First-principles data

compound  case  theory  remark  result
β-Ga<sub>2</sub>O<sub>3</sub> (C2/m) with 4.17% Te occupancy of the Ga sublattice (N_Te = 1.6×10²¹ cm⁻³)  periodic array of neutral dopants, site beside 6 O, at the undoped r2SCAN lattice, site symmetry m, no spin-orbit coupling  HSE06 on r2SCAN geometries  not checked against measurements; another form is close in energy, and other methods may prefer it  computed mean energy of the lowest majority-spin impurity band in the gap (above the valence band edge) 1.17 eV; computed bottom of the lowest majority-spin impurity band in the gap (above the valence band edge) 0.90 eV; computed top of the lowest majority-spin impurity band in the gap (above the valence band edge) 1.25 eV; filling of the lowest majority-spin impurity band in the gap 100 %; share on Te of the lowest majority-spin impurity band in the gap 24 %; share on Te's neighbors of the lowest majority-spin impurity band in the gap 62 %
gaseous Cr(OAc)3  name: tris(acetato)chromium  ωB97M-V without VV10//ωB97X-D3(BJ)  -  dipole moment 0.17 D